{"compound": "W2MnB4 (112)", "space_group": "Immm", "method": "GGA-PBEsol", "surface energy [J/m2]": 2.20}